DFT results

[HSE06] CaLa2In9 (P4/mmm), neutral In vacancy (site 2 of 4), 24-atom cell, from the pure elements (remark: doubtful: it includes the strain energy of another functional's geometry): E_form = 1.5 eV
[PBE0-1/3] YHBrI (P6̄m2, no. 187), Hf_Y defect (site 2 of 2), substitution level 1/8: calculated largest gap near E_F = 3.655 eV, calculated highest occupied to lowest unoccupied eigenvalue gap = 0.000 eV
[optPBE-vdW] FrCuAs (C2/m), (010) surface, 8.3 Å film: DOS within ~0.2 eV of E_F = 1.011 states/eV per atom
[r2SCAN] MoSn₂O₆ (P4₂/mnm, no. 136), S_O defect (site 1 of 2), substitution level 1/24: lattice parameter along the a axis = 4.781 Å, cell length c = 9.677 Å, average nearest-neighbor distance at the 3-coordinate dopant site = 2.324 Å, lattice volume change on a per-atom basis = 3.082 %
[r2SCAN-L] BeCdHgTe₃(010) surface (Cm, no. 8), 10.9-Å-thick slab (remark: doubtful: it includes the strain energy of another functional's geometry): surface formation energy = 0.2 J m-2
[r2SCAN] Mg8Sb3AsN2 (Amm2): atomic volume = 19 Å³ per atom
[PBEsol] BiSbOS₂ (Cm, no. 8): hole effective mass (harmonic mean over directions) = 0.694 mₑ, mixing enthalpy with respect to C2/m Bi₂OS₂ and C2/m Sb₂OS₂ = -2.971 meV atom⁻¹
[LDA] IrCoGe₂(110) surface (Fm3̄m, no. 225), 4.2-Å-thick slab: DOS within ~0.2 eV of E_F = 0.802 states/eV per atom, largest local magnetic moment (spin contribution) = 0.001 Bohr magnetons
[Stillinger-Weber (force field)] CdZn₂Se₂Te (P3m1, no. 156): polycrystalline shear modulus in the Voigt-Reuss-Hill approximation = 28.15 GPa, E_Hill = 73.44 GPa, C11 = 111.4 GPa, C12 = 47.18 GPa, C13 = 38.05 GPa, C33 = 96.37 GPa
[HSE06] Fr₂AsCl₅ (I4mm, no. 107), Br_Cl defect (site 2 of 2), substitution level 1/20: calculated largest gap near E_F = 4.161 eV, calculated highest occupied to lowest unoccupied eigenvalue gap = 4.161 eV
[r2SCAN] TiMo₅IrAg (Pmm2, no. 25), Pt_Ag defect, substitution level 1/4: DOS within ~0.4 eV of E_F = 0.940 states/eV per atom
[r2SCAN] Sr14CaMg (P4/mmm), neutral Sr vacancy (site 4 of 5), 32-atom cell: DOS within ~0.4 eV of E_F = 1.231 states/eV per atom
[HISS] Ag7Cu2 (R-3), (10-11) surface, 8.3 Å film: DOS within ~0.2 eV of E_F = 0.228 states/eV per atom
[MEAM (force field)] Mn₃CoFe₆Ni₆ (I4mm, no. 107): polycrystalline shear modulus in the Voigt-Reuss-Hill approximation = 60.13 GPa, E_Hill = 161.8 GPa, maximum zone-centre phonon frequency ω_max of the modelled cell = 289.7 cm-1, mixing enthalpy with respect to P4mm Mn₂Fe₃Ni₃ and P4mm Co₂Fe₃Ni₃ = -14.67 meV atom⁻¹, ν_VRH = 0.345, longitudinal acoustic velocity (polycrystalline average) = 5.581 km/s
[r2SCAN] LiCaSb(001) surface (Pnma, no. 62), 4.1-Å-thick slab: EA = 1.8 eV
[vdW-DF-cx] MgScAlO4 (Imma), neutral Sc vacancy, 28-atom cell, from the pure elements (remark: doubtful: it includes the strain energy of another functional's geometry): E_form = 13.3 eV
[PBEsol+D3(BJ)] CsSrBr₃ (R3c, no. 161) (remark: doubtful: it includes the strain energy of another functional's geometry): formation energy from the elements = -2.4 eV/atom
[r2SCAN] Zr₂FeAl₃ (R3̄m, no. 166), Ta_Zr defect, substitution level 1/8: energy of substitution = 0.7 eV
[HSE06] CrPd14Ag (P4/mmm), Ni substituting for Pd (site 1 of 5), 1 in 28: DOS within ~0.4 eV of E_F = 0.584 states/eV per atom, spin polarisation near the Fermi level = 51.39 %, largest local magnetic moment (spin contribution) = 3.635 Bohr magnetons
[r2SCAN] BaMgAg(100) surface (P4/nmm, no. 129), 9.4-Å-thick slab: mean NN distance = 3.023 Å, z_max − z_min of the slab's atomic positions = 7.184 Å, shortest nearest-neighbor distance = 2.806 Å
[r2SCAN+D3(BJ)] ordered InGaS₁.₅Se₁.₅ (Cm, no. 8), Sᵢ× defect, 30-atom supercell: maximum change in position of a host atom = 0.710 Å
[PBEsol] BeCdSe₂(100) surface (Pmn2₁, no. 31), 5.8-Å-thick slab: ionization potential (IP) = 5.9 eV
[HSE06] Co₃PtCu₈Al₂ (Pm, no. 6) (remark: doubtful: the cell isn't fully relaxed): formation energy from the elements = -0.1 eV/atom
[r2SCAN] Nb₆VPd (I4/mmm, no. 139): lattice parameter along the a axis = 4.606 Å, cell length c = 12.88 Å, ρ = 8.684 g cm⁻³, mean NN distance = 2.784 Å, shortest nearest-neighbor distance = 2.779 Å
[HSE06] Au₂CuSn₃ (P2₁/m, no. 11), Pt_Cu defect, substitution level 1/4: DOS within ~0.4 eV of E_F = 0.297 states/eV per atom
[HSE06] Sc₄PtIn₃(110) surface (P4/mmm, no. 123), 6.8-Å-thick slab: workfunction = 4.0 eV
[DD-RSH-CAM] Al₆P₃As₂Sb (Cm, no. 8), V_Al× defect (site 1 of 6), 36-atom supercell: calculated largest gap near E_F = 0.616 eV, calculated highest occupied to lowest unoccupied eigenvalue gap = 0.616 eV, total spin moment per cell = 0.984 Bohr magnetons, largest local magnetic moment (spin contribution) = 0.105 Bohr magnetons
[r2SCAN] Ti₃Cu₂Al₄(110) surface (C2/m, no. 12), 11.2-Å-thick slab: workfunction = 4.0 eV
[r2SCAN+SOC] NaCd₄As₃ (R3̄m, no. 166), Mg_Cd defect (3-fold site), substitution level 1/16 (remark: doubtful: it includes the strain energy of another functional's geometry): energy of substitution = -1.0 eV
[HISS] Hf₄VS₉Te (P3m1, no. 156), Vac_S× defect (site 2 of 9), 45-atom supercell: total spin moment per cell = 3.889 Bohr magnetons, largest local magnetic moment (spin contribution) = 1.882 Bohr magnetons
[HSE06] Sr₂CdO₃ (Immm, no. 71): lattice parameter along the a axis = 3.529 Å, unit-cell parameter b = 5.054 Å, cell length c = 10.51 Å
[SevenNet-0 (machine-learned potential)] Th3P4-type La₃Te₄, Arᵢ× defect, 28-atom host supercell, Te-rich regime: E_form = 1.4 eV